LaNixFe1−xO3 (x = 0.5) (R-3c), chemically disordered alloy
functional: r2SCAN+U
remark: The cell didn't keep the structure that is given, since the atoms of one kind of site moved 0.15 Å together, so its values are those of a distorted form; One of its two starts of the spins gave no result, and may have been far lower, so its energies are only upper limits
mean atomic volume: 11.8 Å3/atom

FexAl1−xBO3 (x = 0.25) (R-3c), chemically disordered alloy
functional: r2SCAN+U
mean atomic volume: 8.2 Å3/atom